[DFT (PBEsol)] Sn2CGe [Fmm2]: volume = 24.5 Å³ per atom
[DFT (PBEsol)] tetragonal YSi2TaO8 [No. 119]: hole mass (harmonic mean over directions) = 2.419 m_e, shear modulus (Hill average) = 98.41 GPa, Young's modulus (Hill average) = 256.2 GPa, elastic constant C11 = 404.8 GPa, elastic constant C12 = 60.21 GPa